Computed values

Task: estimate the hybrid DFT (HSE06) result for Pd substituting for Pt (10-fold site) in CaPt4Ga6 (P-6m2) (1 in 12).
Answer: substitution energy 0.33 eV

Task: estimate the r2SCAN+SOC result for the (001) surface plane of orthorhombic Y2Ge3 (yttrium germanide) (Immm) (film 4.2 angstroms in thickness).
Answer: surface energy 1.80 J/m2

Task: estimate the DFT-PBEsol result for v_{Ru}⁰ (site 2 of 8) in orthorhombic W-Mo-Ru compound W3MoRu12 (Pmm2) (relative to the pure elements, supercell of 32 atoms).
Answer: formation energy 2.96 eV

Task: estimate the HSEsol result for Si substituting for Ga (site 1 of 3) in Sc4Ga3Ge (Pmm2) (1 in 12).
Answer: density of states within about 0.4 eV of the Fermi level 0.537 states/eV per atom

Q: What does vdW-DF give for Mg substituting for Ir in NbIr3 (Pm-3m) (8.33% Mg)?
A: The density of states within about 0.4 eV of the Fermi level is 0.538 states/eV per atom.

Q: What does mBEEF give for Se_{Zn} in chalcopyrite zinc silicon arsenide (substituted fraction x = 1/10) (remark: doubtful: it includes the strain energy of another functional's geometry)?
A: The substitution energy is 2.79 eV.

Q: What does DFT-PBEsol give for tetragonal NaAgTa2N4 (sodium silver tantalum nitride) (I-4)?
A: The bulk modulus is 98 GPa.

Q: What does DFT-PBEsol give for Hf_{Zr} in cubic Zr-Ru-Rh-Ga compound ZrRuRhGa (F-43m) (substituted fraction x = 1/8)?
A: The density of states within about 0.4 eV of the Fermi level is 0.161 states/eV per atom.